Relaxed structures from a DFT study of the recoil ejection of N from the surface of initially bare Mo(110), then modified (added N: 10.7 per nm²)

They can include metastable forms, forms that only their symmetry keeps from distorting, and reference structures, such as a clean host or a free molecule. Many lattices were held, and may come from another functional. Learned potentials proposed many of the starting structures, and made any amorphous part.

A slab (60 Mo and 9 N atoms), relaxed in r2SCAN with the first 24 atoms held:
69
Lattice="10.4275 0 0 -3.7918 8.0437 0 0 0 24.7" pbc="T T F"
Mo 1.422 0.67 2
Mo 6.636 0.67 2
Mo -0.948 2.011 2
Mo 4.266 2.011 2
Mo 1.896 3.352 2
Mo 7.11 3.352 2
Mo -0.474 4.692 2
Mo 4.74 4.692 2
Mo -2.844 6.033 2
Mo 2.37 6.033 2
Mo 0 7.373 2
Mo 5.214 7.373 2
Mo 0 0 4.223
Mo 5.214 0 4.223
Mo 2.844 1.341 4.223
Mo 8.058 1.341 4.223
Mo 0.474 2.681 4.223
Mo 5.688 2.681 4.223
Mo -1.896 4.022 4.223
Mo 3.318 4.022 4.223
Mo 0.948 5.363 4.223
Mo 6.162 5.363 4.223
Mo -1.422 6.703 4.223
Mo 3.792 6.703 4.223
Mo 1.433 0.66 6.438
Mo 6.628 0.71 6.386
Mo -0.935 2.015 6.432
Mo 4.253 2.003 6.446
Mo 7.116 3.359 6.432
Mo 4.747 4.688 6.434
Mo 2.341 6.022 6.442
Mo 5.207 7.36 6.409
Mo 1.905 3.346 6.469
Mo -0.477 4.691 6.474
Mo 7.587 6.022 6.481
Mo -0.005 7.356 6.481
Mo 3.712 6.833 8.512
Mo 10.37 0.008 8.608
Mo 5.736 2.63 8.633
Mo 0.52 2.671 8.648
Mo 5.178 -0.001 8.664
Mo 2.824 1.344 8.714
Mo 8.052 1.337 8.654
Mo -1.812 3.993 8.681
Mo 3.412 4.028 8.682
Mo 1.026 5.322 8.79
Mo 6.163 5.307 8.813
Mo -1.46 6.652 8.754
N 4.364 5.509 9.892
Mo 1.212 0.226 10.673
Mo 7.19 3.285 10.838
Mo -0.466 4.746 10.828
Mo 4.52 2.374 10.87
Mo 5.188 7.193 10.88
Mo 0.294 7.617 10.899
Mo 9.498 1.907 11.018
Mo 1.816 3.108 10.974
Mo 2.625 5.701 10.962
Mo 6.734 0.641 11.089
N 2.867 1.284 11.082
N -1.415 6.527 11.117
Mo 7.265 5.608 11.254
N 3.442 4.033 11.933
N 0.13 3.258 11.988
N 1.858 7.189 11.972
N 8.496 0.645 12.085
N 6.084 2.314 12.258
N 5.7 5.858 12.387
Mo 5.215 4.036 12.718
